Calculated properties

compound; system; theory; remark; result
prereaction complex for the ligand exchange WF₆(g) + AlCl₃(g) → WClF₅(g) + AlCl₂F(g); multiplicity = 1; PBE0-D3(BJ)//ωB97X-D3(BJ); not checked against measurements; H_rel (298 K, separated reactants as zero) -34.4 kJ mol⁻¹
methylated silica glass (SiCOH) with three Si atoms for every two methyl groups (simulation cell Si₂₇C₁₈O₄₅H₅₄); reaction Si-CH3 + HF → Si-F + CH4 of one molecule with one Si-CH3 bond, mean of representative bonds, n = 3; rev-vdW-DF2 on r2SCAN+rVV10 geometries; "barely checked against measurements; the glass is a bond-switching model; probably about 0.2 eV too low, to judge by coupled cluster on molecules"; "relative TS energy ΔE_TS (w.r.t. the gas-phase reactant and guest-free glass) 1.43 eV; transition-state energy above the molecule's lowest state beside the bond 1.83 eV"
the aqueous cleavage of the Si-O bond of Si(OSiH3)2(OH)-OSiH3 (a cluster model of SiO2) by HF with HCl; 3 further explicit waters, etchant at 1 mol/L, its parts already together, associative path; PBE0-D3(BJ)/SMD//B3LYP-D4; "this method missed its lab check; the change with temperature is unreliable"; per-bond log10 TST rate (rate in s⁻¹) for 1 M preassociated etchant at T = 80 °C 0.5
oxidation of the Si–Si bond in the silicon cluster model SiH(SiH₃)₂–SiH₃ by aqueous peracetic acid; concerted oxidation with 3 additional explicit waters, etchant concentration 1 mol L⁻¹; ωB97M-V/C-PCM//B3LYP-D4; "this method missed its lab check; the change with temperature is unreliable"; base-10 logarithm of the per-bond Eyring rate in s⁻¹ at 80 °C and an etchant concentration of 1 mol L⁻¹ -6.6
single Cu adatom on a single pseudomorphic layer of Ni on Ru(0001); -; transition-state theory on RPBE with PBEsol's prefactor; "not checked against measurements; the added element's arrangement is assumed; the prefactor is assumed, and may be tenfold off"; "atomic exchange rate per path, adatom with surface atom, at 25 °C 0.0042 s⁻¹; atomic exchange rate per path, adatom with surface atom, at 100 °C 3.8 s⁻¹; atomic exchange rate per path, adatom with surface atom, at 250 °C 8800 s⁻¹; atomic exchange rate per path, adatom with surface atom, at 400 °C 650000 s⁻¹"
low-density amorphous InGaZnO₄ (5.24 g/cm³); "O atom (bonded to 1 In and 2 Zn; to 1 In and 3 Zn without the defect; 3.22 Å from the defect) at interstitial H (charge -1; as a hydroxyl; nearest metals Zn at 2.4 Å, Zn at 2.4 Å, Ga at 2.7 Å, In at 3.0 Å and Zn at 3.4 Å)"; r²SCAN; "not checked against measurements; a learned potential made the glass; metals trap two of the electrons, and in HSE06 such forms are almost never as stable as charge +1; includes a lasting rearrangement of the glass; without the cell's charged background, about 0.2 eV higher per unit of positive charge; with the core hole its sign may differ"; "ΔE_B(O 1s, initial state) with respect to the pristine-film O average -0.87 eV; initial-state O 1s core-level binding energy shift relative to the same atom in the defect-free structure -1.00 eV"
free-standing ZrO₂ slab (parent phase: cubic Fm-3m, orientation: (111), cation layers: 2); no adsorbates, symmetry imposed; r2SCAN+rVV10; "not checked against measurements; keeps its phase only while its symmetry is held"; ECoN in cation layer 1 from the surface (mean of both sides) 6.9
NH₃* on Cu(111); 0.9 nm² of surface per periodic cell; harmonic free energies on rev-vdW-DF2; rough, and ignores reactions; "equilibrium θ under NH₃ (10 Pa, 200 °C) 0.0 per nm²; equilibrium θ under NH₃ (10 Pa, 300 °C) 0.0 per nm²; equilibrium θ under NH₃ (10 Pa, 400 °C) 0.0 per nm²"